1. amorphous multicomponent oxide with In, Ga and Zn cations in a mole ratio of 5:1:6, O atom (neighbours Zn at 2.06 Å (which has 4 O), In at 2.09 Å (4 O), In at 2.12 Å (5 O); 2.04 Å from the defect) at an O vacancy (charge +2; the missing O was bonded to 4 In; nearest metals In at 1.8 Å, In at 2.2 Å, In at 2.2 Å, In at 2.8 Å and In at 3.6 Å): LAK with a full core hole on r²SCAN geometries (remark: such values missed their lab check; a learned potential made the glass; includes a lasting rearrangement of the glass) shift of the onset of the O K-edge absorption (relative to the same atom without the defect) -1.02 eV, shift of the centroid of the O K-edge absorption (relative to the same atom without the defect) -0.39 eV
2. amorphous InGaZnO₄ with a low mass density of 4.75 g cm⁻³, O atom (neighbours Zn at 1.92 Å (which has 4 O), In at 2.00 Å (4 O), In at 2.08 Å (5 O); 2.39 Å from the defect) at an O vacancy (charge +2; the missing O was bonded to 3 In; nearest metals In at 2.4 Å, In at 2.6 Å, In at 2.9 Å, Zn at 3.1 Å and In at 4.0 Å): r²SCAN with half a core hole (remark: such values missed their lab check; a learned potential made the glass) shift of the onset of the O K-edge absorption (relative to the same atom without the defect) -0.54 eV, shift of the centroid of the O K-edge absorption (relative to the same atom without the defect) -0.35 eV
3. amorphous multicomponent oxide with In, Ga and Zn cations in a mole ratio of 3:1:2, O atom (neighbours Ga at 1.90 Å (which has 5 O), Zn at 1.91 Å (5 O), In at 2.08 Å (5 O); 2.57 Å from the defect) at an O vacancy (charge +2; the missing O was bonded to 3 In and 1 Zn; nearest metals In at 2.4 Å, In at 2.5 Å, In at 2.6 Å, Zn at 2.8 Å and In at 3.5 Å): LAK with a full core hole on r²SCAN geometries (remark: such values missed their lab check; a learned potential made the glass) shift of the onset of the O K-edge absorption (relative to the same atom without the defect) -0.52 eV, shift of the centroid of the O K-edge absorption (relative to the same atom without the defect) -0.28 eV
4. amorphous multicomponent oxide with In, Ga and Zn cations in a mole ratio of 2:1:1, O atom (of a hydroxyl; neighbours Ga at 1.87 Å (which has 4 O), Ga at 1.94 Å (6 O); H at 1.007 Å; 1.01 Å from the defect) at interstitial H (charge +1; as a hydroxyl; nearest metals Ga at 2.3 Å, In at 2.4 Å, Ga at 2.5 Å, Ga at 2.8 Å and In at 3.0 Å): LAK with a full core hole on r²SCAN geometries (remark: such values missed their lab check; a learned potential made the glass) shift of the onset of the O K-edge absorption (relative to the same atom without the defect) 1.85 eV, shift of the centroid of the O K-edge absorption (relative to the same atom without the defect) 1.10 eV